HSEsol gives neutral antisite Mn on the Ta sublattice (MnTa) in rhombohedral Mg₄Ta₃MnN₈ in #166 (32-atom cell) a total spin moment ms of the cell of 12.52 Bohr magnetons and a largest atomic spin magnetic moment of 4.218 Bohr magnetons.
r²SCAN+D3(BJ)-ATM gives Ir substituting for Zn in wurtzite ZnS in P63mc (1 in 18) a total spin moment ms of the cell of 3 Bohr magnetons and a largest atomic spin magnetic moment of 1.534 Bohr magnetons.
PBEsol gives a neutral native K interstitial (Kᵢ) in trigonal KAgZrF₆ in #149 (27-atom cell) a total spin moment ms of the cell of 1 Bohr magnetons and a largest atomic spin magnetic moment of 0.161 Bohr magnetons.
PBEsol gives a neutral missing P atom (VP) (next to 1 Al, 1 Ga and 2 In) in monoclinic InGa₂Al₂P₅ in #8 (30-atom cell) (remark: doubtful: the moment doesn't fit the electron count, so bands are partly filled on this k-mesh) a total spin moment ms of the cell of 0.856 Bohr magnetons and a largest atomic spin magnetic moment of 0.103 Bohr magnetons.
LAK predicts that a Zr-on-Ga substitution (ZrGa) (site 1 of 3) in rhombohedral Ga₇Te₁₀ in #155 (1 in 14) has a total spin moment ms of the cell of 1 Bohr magnetons and a largest atomic spin magnetic moment of 0.529 Bohr magnetons.
LDA gives monoclinic In₃TiGa₅Sb₉ in #9 (far pair) (remark: doubtful: the moment doesn't fit the electron count, so bands are partly filled on this k-mesh) a total spin moment ms of the cell of 1.748 Bohr magnetons and a largest atomic spin magnetic moment of 0.713 Bohr magnetons.
TM gives an Ag-on-Zn substitution (AgZn) (site 1 of 3) in monoclinic Mg₂Zn₅O₇ in #12 (1 in 15) a total spin moment ms of the cell of 0.999 Bohr magnetons and a largest atomic spin magnetic moment of 0.368 Bohr magnetons.
PBEsol predicts that a neutral missing In atom (VIn) (site 5 of 6) in monoclinic In₆GaNAs₆ in #8 (42-atom cell) (remark: doubtful) has a total spin moment ms of the cell of 0.483 Bohr magnetons and a largest atomic spin magnetic moment of 0.061 Bohr magnetons.
r²SCAN+D3(BJ) gives a Rh-on-Ga substitution (RhGa) (site 1 of 2) in 2H epsilon-gallium selenide (1 in 16) (remark: doubtful) a total spin moment ms of the cell of 0.222 Bohr magnetons and a largest atomic spin magnetic moment of 0.150 Bohr magnetons.
PBEsol predicts that Se substituting for I (next to 2 Ca and 1 Sr) in a sheet of Sr2CaI6 (1 in 18) has a total spin moment ms of the cell of 1 Bohr magnetons and a largest atomic spin magnetic moment of 0.525 Bohr magnetons.
LDA gives a Sb-on-Se substitution (SbSe) in rhombohedral CsHSe in #160 (1 in 16) a total spin moment ms of the cell of 1 Bohr magnetons and a largest atomic spin magnetic moment of 0.929 Bohr magnetons.
WC predicts that a Fe-on-Cr substitution (FeCr) (site 1 of 2) in monoclinic CaCrF₅ in #12 (1 in 4) has a total spin moment ms of the cell of 2 Bohr magnetons and a largest atomic spin magnetic moment of 4.131 Bohr magnetons.
PBEsol gives a neutral O vacancy (site 2 of 4) in Na2MnSiO4 in Pc (32-atom cell) a total spin moment ms of the cell of 20 Bohr magnetons and a largest atomic spin magnetic moment of 4.034 Bohr magnetons.
PBEsol+D3 predicts that a Pb-on-Te substitution (PbTe) (6-fold site) in rhombohedral Te₄O₉ in #148 (1 in 8) (remark: doubtful: the moment doesn't fit the electron count, so bands are partly filled on this k-mesh) has a total spin moment ms of the cell of 0.662 Bohr magnetons and a largest atomic spin magnetic moment of 0.040 Bohr magnetons.
LDA predicts that an I-on-S substitution (IS) (site 2 of 3) in wurtz-stannite copper zinc silicon sulfide (1 in 16) has a total spin moment ms of the cell of 0.914 Bohr magnetons and a largest atomic spin magnetic moment of 0.184 Bohr magnetons.
mBJ gives Te substituting for Se in perovskite CuSeO3 in Pnma (12.5% Te) a total spin moment ms of the cell of 8 Bohr magnetons and a largest atomic spin magnetic moment of 0.796 Bohr magnetons.
r2SCAN predicts that a neutral native Cs interstitial (Csᵢ) in tetragonal Cs₂AuMnBr₆ in #139 (30-atom cell) has a total spin moment ms of the cell of 13 Bohr magnetons and a largest atomic spin magnetic moment of 4.234 Bohr magnetons.
PBEsol predicts that a neutral H interstitial (Hᵢ) in trigonal RbScS₂O₈ in #147 (36-atom cell) has a total spin moment ms of the cell of 1 Bohr magnetons.
r2SCAN gives an I-on-S substitution (IS) (site 2 of 2) in orthorhombic GdPS in #62 (1 in 16) (remark: doubtful) a total spin moment ms of the cell of 112.1 Bohr magnetons and a largest atomic spin magnetic moment of 7.037 Bohr magnetons.
PBEsol+SOC gives a neutral missing Al atom (VAl) in orthorhombic FeAl₂ in #70 (48-atom cell) (remark: doubtful: the moment doesn't fit the electron count, so bands are partly filled on this k-mesh) a total spin moment ms of the cell of 2.772 Bohr magnetons, a largest atomic spin magnetic moment of 1.138 Bohr magnetons and a largest absolute orbital contribution to an atom's magnetic moment of 0.041 Bohr magnetons.
HSEsol predicts that a neutral Ni vacancy (site 1 of 2) in Mg5CuNi2O8 in P4/mmm (32-atom cell) has a total spin moment ms of the cell of 3.793 Bohr magnetons and a largest atomic spin magnetic moment of 1.703 Bohr magnetons.
vdW-DF-C09 predicts that an Ir-on-Ta substitution (IrTa) (site 1 of 2) in monoclinic YLuTa₂O₈ in #5 (1 in 4) has a total spin moment ms of the cell of 2 Bohr magnetons and a largest atomic spin magnetic moment of 1.028 Bohr magnetons.
r²SCAN+rVV10 gives a Se-on-Cu substitution (SeCu) in stannite Cu₂ZnSiTe₄ in #121 (1 in 10) (remark: doubtful) a total spin moment ms of the cell of 0.254 Bohr magnetons and a largest atomic spin magnetic moment of 0.048 Bohr magnetons.
optB88-vdW predicts that a neutral Sc vacancy (site 3 of 3) in Sc2GeO5 in C2/c (48-atom cell) has a total spin moment ms of the cell of 3 Bohr magnetons and a largest atomic spin magnetic moment of 0.621 Bohr magnetons.